Computed values

Calculations on Sr₂PtGa₄Sn₂ (I4/mmm) with r2SCAN yield a real dielectric function ε1(633 nm) of -3.3 and an imaginary relative permittivity (2nk) at 633 nm of 24.
Calculations on Mn₂H₂I₇ (P1) with r²SCAN+U+rVV10 yield an occupation n_3d per Mn atom of 5.3, a Mn 3d-band center vs. EF (occupied states) of -4.12 eV, an occupation n_1s per H atom of 0.7, a H 1s-band center vs. EF (occupied states) of -5.19 eV, an occupation n_5p per I atom of 5.3 and an I 5p-band center vs. EF (occupied states) of -1.89 eV.
Calculations on LaMg4Rh (Pmma) with r2SCAN yield a 44 component of the elastic stiffness tensor in Voigt notation of 30.1 GPa, a 55 component of the elastic stiffness tensor in Voigt notation of 33.6 GPa and a 66 component of the elastic stiffness tensor in Voigt notation of 43.5 GPa.
With r2SCAN, we obtain for LiBaMg2AlSi3O10F2 (P1) a formation energy per atom of -3.23 eV atom⁻¹.
Calculations on Ca₂C₂H (C2/c) with r2SCAN yield a position of the reflectivity dip of 410 nm and a reflectivity at the bottom of the spectral dip of 8 %.
With HSE06, we obtain for NiPd₃Pt₁₂ (P4/mmm) a calculated Eg of 0.00 eV.
With r2SCAN, we obtain for CsKRhF₆ (P312) an electron eff. mass (ab plane) of 33 m_e and a me*[001] of 21 m_e.
With r²SCAN+rVV10, we obtain for ZnInGaTe₂S₂ (P1) a Vzz(Zn) of -1.37 ×10²¹ V/m², a quadrupole asymmetry parameter for zinc of 0.81, a magnitude of the Zn quadrupole coupling constant of 4.04 MHz, a highest nuclear quadrupole resonance frequency of zinc of 1.10 MHz, a Vzz(In) of 1.60 ×10²¹ V/m² and a quadrupole asymmetry parameter for indium of 0.20.
Calculations on Sr₃Ga₅ (Cmcm) with r2SCAN yield an ε2^inter(0.5 eV) of 29, an ε2^inter(0.75 eV) of 22, an ε2^inter(1 eV) of 19, an ε2^inter(1.25 eV) of 22, an ε2^inter(1.5 eV) of 23 and an ε2^inter(2 eV) of 25.
With r2SCAN, we obtain for TiNbSi2Sb2 (P4mm) a first-neighbor distance r(Si–Si) of 2.57 Å, a distance between the nearest titanium and silicon atoms of 2.67 Å, a distance between the nearest niobium and silicon atoms of 2.69 Å, a distance between the nearest titanium and antimony atoms of 2.81 Å and a distance between the nearest niobium and antimony atoms of 2.85 Å.
Calculations on C₁₂H₈O₄ (P1̄) with r²SCAN+rVV10 yield an electron effective mass me* (2° off the b-axis) of 1.0 m_e and an electron effective mass along a direction 17° from the reciprocal axis c* of 5.4 m_e.
With r2SCAN, we obtain for Y₃Mg₃IrCuAu (P6̄) an ε2^inter(0.5 eV) of 81, an ε2^inter(0.75 eV) of 59, an ε2^inter(1 eV) of 40, an ε2^inter(1.25 eV) of 22, an ε2^inter(1.5 eV) of 19 and an ε2^inter(2 eV) of 18.